First-principles data

With LDA, we obtain for trigonal Ag2CoAl (space group P3m1, trigonal) (P = 2.5 GPa) a density of electronic states g(E) within roughly 0.2 eV on either side of the Fermi level of 0.702 states/eV per atom, an average v_F of 3.669 10⁵ m/s, a DOS spin polarization near E_F of -38.64 % and a largest on-site spin moment of 1.048 μ_B.
With PBEsol, we obtain for monoclinic Co2Pt3Ni (space group C2/m, monoclinic) (-1.5% isotropic strain within the (001) plane) a density of electronic states g(E) within roughly 0.2 eV on either side of the Fermi level of 1.075 states/eV per atom, a DOS spin polarization near E_F of -63.19 %, a largest on-site spin moment of 1.851 μ_B, an elastic strain energy of 7.431 meV per atom and a direction-averaged in-plane stress σ_ip (positive for tension) of -6.207 GPa.
With PBEsol, we obtain for D0a NbNi3 a density of electronic states g(E) within roughly 0.2 eV on either side of the Fermi level of 0.649 states/eV per atom.
With PBEsol, we obtain for rhombohedral NbWC2 (space group R-3m, rhombohedral) a density of electronic states g(E) within roughly 0.2 eV on either side of the Fermi level of 0.411 states/eV per atom and an average v_F of 7.075 10⁵ m/s.